Computed values

Crystal & Symmetry & System & Theory & Remark & Result \\
\hline
gas-phase ligand-exchange reaction HfH$_3$Cl + SiH$_4$ → HfH$_4$ + SiH$_3$Cl & - & - & collision-limit rate theory on PBE0-D3(BJ)//ωB97X-D3(BJ) & not checked against measurements; no saddle was found, and the real rate may be far lower & log10 of an upper bound on the rate constant in cm³ molecule⁻¹ s⁻¹ (100 °C, high-pressure limit) -28.9; log10 of an upper bound on the rate constant in cm³ molecule⁻¹ s⁻¹ (200 °C, high-pressure limit) -24.7; log10 of an upper bound on the rate constant in cm³ molecule⁻¹ s⁻¹ (300 °C, high-pressure limit) -22.0; log10 of an upper bound on the rate constant in cm³ molecule⁻¹ s⁻¹ (400 °C, high-pressure limit) -20.1 \\
V_Si(H)_4 complex in the near-interface region of Si$_4$O$_5$N$_2$ on Si(001) & - & in the silicon, 3.4 Å away from interface 1 & HSE06 & one site in one model; a nearby site is lower; a lower state of another sort isn't counted; not checked against measurements & binding energy (positive if bound) relative to 4 separate atoms of interstitial H 5.5 Å into the Si (Fermi level at the VBM of Si) 6.33 eV; binding energy (positive if bound) relative to 4 separate atoms of interstitial H 5.5 Å into the Si (Fermi level at the CBM of Si) 8.17 eV \\
HfO2 & Pca21 & F on O's site next to Ti on Hf's site, charge -1, spin 1, on the O site with 3 Hf at a mean 2.10 Å, about C1 symmetry, nucleus: Ti with 6 O at 2.16 to 2.39 Å and 1 F at 2.20 Å, part of the defect and with the most spin & DD-PBE0 on HSE06 geometries & not checked against measurements; the electron may be partly the host's own & quadrupole coupling eQVzz/h of ⁴⁷Ti -24.5 MHz \\
an O dangling bond (backed by one Ge) with F in place of the O near the interface of GeO2 on Ge(001) & - & 5.0 Å into the amorphous GeO2 from interface 2 & r²SCAN & one site in one model; shallow levels aren't counted & stable charge across the gap of Ge 0.00 e \\
adsorbate-free Co(0001) & - & surface Co atom (bonded to H and 9 Co, and to C of the adsorbate; 0.1 Å above the adsorbate-free surface's top heavy atom) beside intact adsorbed AlEt3, areal coverage of 1.19 per square nanometer & RPBE ΔSCF on r2SCAN+rVV10 geometries & its lab check passed, but had no case like this; partly dissociated, with a bond stretched by over 18%; its calibration, in a metal, may not carry over; at best metastable, as a reacted form is lower; about the mean of a spin-split line & core-level Co 2p3/2 binding energy (from the Fermi level, calibrated to one measured line) 778.14 eV \\
COOH on Mo(110) in the presence of preadsorbed EtCp (2.3 ligands/nm²) & - & periodic surface cell of 1.75 square nanometres & r2SCAN+rVV10//rev-vdW-DF2 & the same calculation in rev-vdW-DF2 missed its lab check on clean surfaces; the clean surface's cell may differ in width & change in adsorption energy from the clean surface (positive if weaker) 0.27 eV \\
bare rutile TiO2(110) & - & ordered monolayer of the thiol C11H24S (R-SH → RS* + H*, R = undecyl, H* on a surface anion), 2.61 molecules per nm², 1 per cell & optB88-vdW on rev-vdW-DF2 geometries & this kind of calculation missed its lab check; sensitive to the slab's thickness; such changes were mostly too negative & change in work function on coating (the step in the vacuum level, with no band bending) -0.68 eV \\
amorphous phase of Ga$_2$O$_3$ & - & one Ar atom & r2SCAN+rVV10 & not checked against measurements; a learned potential made the glass & solution energy at the lowest site (from the free gas, negative if bound, median over 5 cells) 0.77 eV; solution energy at the lowest site with zero-point energy (from the free gas, negative if bound, median over 5 cells) 0.79 eV \\
2H-WS$_2$ & - & C–Mo defect pair (CS–MoW), 2H polytype, at the measured lattice, charge 0, Cs symmetry, local vibrational mode: the 3rd highest of 5, mainly a stretch of Mo-C & RPBE & - & harmonic wavenumber 615 cm-1 \\
amorphous In-Ga-Zn oxide (In:Ga:Zn = 3:2:1) & - & In atom (bonded to 6 O; 3.43 Å from the defect) at interstitial H (charge +1; as a hydroxyl; nearest metals Ga at 2.5 Å, In at 2.6 Å, Ga at 2.6 Å, In at 2.7 Å and In at 2.8 Å) & HSE06 on r2SCAN geometries & such values missed their lab check, which had only other elements; a learned potential made the glass & quadrupole coupling C_Q of ¹¹⁵In 239 MHz \\
reaction AlH2(N(CH3)2)* → AlH(N(CH3)2)* + H* on Al/Cu-terminated η2-CuAl(001) (axes b < c < a) & - & - & harmonic transition-state theory on r2SCAN+rVV10//rev-vdW-DF2 & the same calculation in rev-vdW-DF2 missed its lab check on barriers & log10 of the forward rate constant in s⁻¹ (200 °C) 5.9; log10 of the forward rate constant in s⁻¹ (300 °C) 7.1; log10 of the forward rate constant in s⁻¹ (400 °C) 8.0; log10 of the backward rate constant in s⁻¹ (300 °C, per site at unit coverages) 9.6; log10 of the reaction probability per collision from the gas (300 °C) 0.0 \\
adsorbed MoBr$_4$ on the Si-terminated (110) surface of Mo$_3$Si at a preadsorbed Si coverage of 17.7 atoms nm⁻² & - & periodic surface cell of 1.35 square nanometres & rev-vdW-DF2 & this method missed its lab check on clean surfaces; the surface itself rearranges; the search may have missed a lower arrangement of the layer & adsorption energy (negative if bound) -2.83 eV \\
α-cristobalite SiO$_2$(101) surface with 4.9 single silanol groups per nm² & - & band of the torsion of OH bonded to Hf (one mode per cell) at the reacting site before the step Hf-O-H* + SiMe3(NMe2) → Hf-O-SiMe3* + HNMe2 (earlier: HfCl4 binds at O-H and loses Cl as HCl, then H2O replaces the grafted group's Cl with OH, releasing HCl (three times)), slab model with a cell area of 1.6 nm² & r2SCAN+rVV10 & not checked against measurements; less sure, as it couples to atoms that were held & infrared intensity (per cell, field normal to the surface) 26 km/mol \\
Sc:ZrO$_2$ in the antipolar Pbca phase, 12.5 cation% Sc, with compensating V_O on 3.12% of O sites & - & film constrained in plane to the (111) net of the polar phase, biaxially strained by -2%, own lowest-energy orientation, alloy modeled by one Zr$_{28}$Sc$_4$O$_{62}$ SQS & r2SCAN+rVV10 & - & mean Bader charge of Sc 2.12 e; mean Bader charge of Zr 2.68 e; mean Bader charge of O -1.35 e \\
amorphous In-Zn oxide (In:Zn = 1:5) & - & O atom (bonded to 4 Zn; 3.99 Å from the defect) at interstitial H (charge -1; as a hydroxyl; nearest metals Zn at 2.4 Å, Zn at 2.6 Å, Zn at 2.7 Å, Zn at 2.9 Å and Zn at 3.0 Å) & r²SCAN & not checked against measurements; a learned potential made the glass; it may ionize in a larger cell; metals trap two of the electrons, and in HSE06 such forms are almost never as stable as charge +1; without the cell's charged background, about 0.2 eV higher per unit of positive charge; with the core hole its sign may differ & initial-state O 1s binding-energy shift (relative to its element's mean in the defect-free film) -0.42 eV; initial-state O 1s binding-energy shift (relative to the same atom without the defect) 0.14 eV \\
INT2 of the aqueous Si–Ge bond cleavage in the SiH(OH)$_2$–GeH$_3$ cluster (SiGe model) by OH⁻ with N(CH$_3$)$_4$⁺ & - & 3 further explicit waters, etchant at 1 mol/L, its parts already together, associative path; at this point: with the bond broken and a new group on the center & B3LYP-D4/C-PCM & - & Si-Ge distance (bond to the leaving group) 4.341 Å \\